Simulation summary

r²SCAN gives tetragonal CoAg₂Cu in P4/mmm, No. 123 a density of 9.709 g/cm³, a mean distance to the nearest neighbour of 2.721 Å, a lattice constant a of 2.730 Å, a lattice constant c of 7.763 Å and a mean distance from the Ag site to its 12 nearest neighbours of 2.735 Å. LDA gives CoIr2Ge4 in C2/m a calculated band gap of 0.0 eV. MS-PBEl gives orthorhombic GePbC in Ima2, No. 46 (under an applied pressure of 9 GPa) a density of states within about 0.2 eV of the Fermi level of 0.360 states/eV per atom. GGA-PBEsol predicts that rhombohedral CuGa₄MnSe₈ in R3m, No. 160 (+3% biaxial strain parallel to (0001)) has a lattice constant a of 7.700 Å, a lattice constant c of 17.83 Å, a density of 5.601 g/cm³, a mean distance to the nearest neighbour of 2.478 Å, a shortest distance from Se to its first shell of neighbours of 2.383 Å and a longest distance from Se to its first shell of neighbours of 2.672 Å. HSE06+D3 predicts that triclinic C₁₃H₆S₁₂ in P1̄, No. 2 has a lattice constant a of 6.547 Å, a lattice constant b of 9.397 Å, a lattice constant c of 17.39 Å, a density of 1.840 g/cm³, a mean distance to the nearest neighbour of 1.422 Å and a shortest distance from S to its first shell of neighbours of 1.728 Å. r²SCAN gives rhombohedral Y₃BiO₆ in R3̄, No. 148 a lattice constant a of 9.689 Å, a lattice constant c of 11.49 Å, a density of 6.100 g/cm³ and a mean distance to the nearest neighbour of 2.249 Å. HSE06 gives trigonal BaInVF₆ in P3m1, No. 156 (parallel (FM) spin order) a magnetic moment of 0.2 μB/atom. WC gives Ga4N3F3 in Cm a formation energy of -1.3 eV/atom. vdW-DF2 gives tetragonal AgInSe₂ in P4₂/m, No. 84 (under uniaxial strain of +1% in the [100] direction, other dimensions fixed) a hole mass (harmonic mean over directions) of 1.364 m_e. SCAN gives triclinic BaSi₇P₁₀ in P1, No. 1 (+1.6% biaxial strain parallel to (001)) (remark: doubtful) an electron effective mass of 0.36 m_e. r²SCAN gives cubic LiScRhSb in F4̄3m, No. 216 an elastic constant C44 of 83.38 GPa, a Poisson's ratio (Hill average) of 0.279, a longitudinal speed of sound in a polycrystal of 5.314 km/s, a transverse speed of sound in a polycrystal of 2.943 km/s and an elastic Debye temperature of 383.9 K. HSE06 predicts that orthorhombic FeCo₂B₄ in Immm, No. 71 has a density of states within about 0.2 eV of the Fermi level of 0.164 states/eV per atom, a spin polarisation near the Fermi level of -19.93 % and a largest spin moment on one atom of 2.904 μB. HISS predicts that tetragonal Hf₃VCo₄ in P4/mmm, No. 123 (-1% biaxial strain parallel to (001)) has a calculated band gap of 0.0 eV. WC gives trigonal NbSn₂S₂Se₄ in P3m1, No. 156 (+2.4% biaxial strain parallel to (0001)) a density of states within about 0.2 eV of the Fermi level of 0.533 states/eV per atom. GGA-PBEsol gives tetragonal WCu₂Al in P4/mmm, No. 123 an elastic constant C13 of 164.6 GPa, an elastic constant C33 of 205.3 GPa, an elastic constant C44 of 154.7 GPa, a Poisson's ratio (Hill average) of 0.302, a longitudinal speed of sound in a polycrystal of 5.335 km/s and a transverse speed of sound in a polycrystal of 2.842 km/s. r²SCAN predicts that MnZnGa4O8 in F-43m (+2% biaxial strain in the (111) plane) has a magnetic moment of 0.4 μB/atom.